DFT results

With DFT (r2SCAN), we obtain for HfRu₃N₄ in Pm3̄m, cubic a near-Fermi-level density of states (DOS, window half-width ≈ 0.2 eV) of 0.615 states/eV per atom, a degree of spin polarisation around EF of -62.24 % and a largest single-site spin moment (m_max) of 0.791 μB.
With DFT-PBEsol, we obtain for IrPtCu₂ in P4mm, tetragonal (lattice fixed to that of IrNiCu₂) a near-Fermi-level density of states (DOS, window half-width ≈ 0.2 eV) of 0.832 states/eV per atom, a ⟨vF⟩ of 3.792 10⁵ m/s, a Drude ħω_p (rms average over x, y and z) of 6.244 eV, a Drude plasma frequency for light polarized in the basal plane of 6.731 eV, a c-axis Drude plasma frequency of 5.133 eV and a direction-averaged resistivity scaling figure of merit (ρ0λ) of 7.097 10⁻¹⁶ Ω m².
With MS-PBEl, we obtain for Nb2WMo4 in R3m a near-Fermi-level density of states (DOS, window half-width ≈ 0.2 eV) of 0.465 states/eV per atom.
Calculations on ZrW₂SSe₅ in Cm, monoclinic with r2SCAN+rVV10 (remark: doubtful) yield a near-Fermi-level density of states (DOS, window half-width ≈ 0.2 eV) of 0.242 states/eV per atom.